Formula, Space group, Method, net magnetic moment μ [μB/atom]
Ba2RuTaO6, P4/mmm, DFT (PBE), 0.10